compound  case  method  remark  result
amorphous Ga-Zn-O with Ga:Zn = 1:2  Zn atom (bonded to 4 O; 3.59 Å from the defect) at an O vacancy (charge 0; the missing O was bonded to 1 Ga and 3 Zn; nearest metals Zn at 1.4 Å, Ga at 1.7 Å, Zn at 1.9 Å, Zn at 2.4 Å and Zn at 3.4 Å)  HSE06 on r2SCAN geometries  such values missed their lab check; a learned potential made the glass  ⁶⁷Zn C_Q 22.8 MHz
amorphous In-Zn oxide (In:Zn = 1:2)  Zn atom (bonded to 4 O; 3.19 Å from the defect) at an O vacancy with one H 2.5 Å away (charge -1; as H on metal; the missing O was bonded to 1 In and 3 Zn; the metals nearest to the vacant site are In at 1.6 Å, Zn at 1.8 Å, Zn at 1.8 Å, Zn at 2.1 Å and In at 3.4 Å)  LAK on r2SCAN geometries  such values missed their lab check; a learned potential made the glass; it may ionize in a larger cell; metals trap two of the electrons, and in HSE06 such forms are almost never as stable as charge +1  ⁶⁷Zn C_Q 22.1 MHz
In-Ga-Zn oxide (amorphous, 2:1:3 metal atomic ratio)  Zn atom (bonded to 4 O; 3.03 Å from the defect) at an O vacancy (charge 0; the missing O was bonded to 2 In and 1 Zn; nearest metals In at 2.0 Å, Zn at 2.3 Å, In at 2.6 Å, Zn at 2.6 Å and In at 3.0 Å)  HSE06 on r2SCAN geometries  such values missed their lab check; a learned potential made the glass; it may ionize in a larger cell  ⁶⁷Zn C_Q 19.7 MHz
amorphous Ga-Zn-O with Ga:Zn = 1:1  Zn atom (bonded to 4 O; 3.71 Å from the defect) at an O vacancy holding one H (charge +1; as H on metal; the missing O was bonded to 1 Ga and 3 Zn; nearest metals Zn at 1.9 Å, Zn at 1.9 Å, Ga at 2.0 Å, Zn at 2.4 Å and Zn at 3.7 Å)  r2SCAN  such values missed their lab check; a learned potential made the glass  ⁶⁷Zn C_Q 32.4 MHz; asymmetry parameter η of the electric field gradient tensor 0.55
amorphous Ga-Zn-O with Ga:Zn = 1:5  Zn atom (bonded to 3 O and 1 H; to 4 O without the defect; 1.68 Å from the defect) at an O vacancy holding one H (charge +1; as H on metal; the missing O was bonded to 1 Ga and 2 Zn; nearest metals Zn at 1.7 Å, Zn at 1.9 Å, Ga at 2.4 Å, Zn at 2.8 Å and Zn at 2.8 Å)  LAK on r2SCAN geometries  such values missed their lab check; a learned potential made the glass  ⁶⁷Zn C_Q 22.6 MHz
amorphous In-Zn oxide (In:Zn = 1:5)  Zn atom (bonded to 4 O; to 5 O without the defect; 3.50 Å from the defect) at interstitial H (charge -1; as H on metal; nearest metals Zn at 1.7 Å, Zn at 1.7 Å, Zn at 2.6 Å, In at 2.6 Å and In at 3.3 Å)  LAK on r2SCAN geometries  such values missed their lab check; a learned potential made the glass; usually not the lowest form at this charge  ⁶⁷Zn C_Q 19.5 MHz
amorphous In-Zn oxide (In:Zn = 1:3)  Zn atom (bonded to 3 O and 1 H; to 5 O without the defect; 1.70 Å from the defect) at an O vacancy with one H 2.5 Å away (charge -1; as H on metal; the missing O was bonded to 1 In and 3 Zn; the metals nearest to the vacant site are Zn at 1.5 Å, Zn at 1.7 Å, In at 2.1 Å, Zn at 2.1 Å and Zn at 3.1 Å)  r2SCAN  such values missed their lab check; a learned potential made the glass; it may ionize in a larger cell; metals trap two of the electrons, and in HSE06 such forms are almost never as stable as charge +1  ⁶⁷Zn C_Q -19.5 MHz; asymmetry parameter η of the electric field gradient tensor 0.58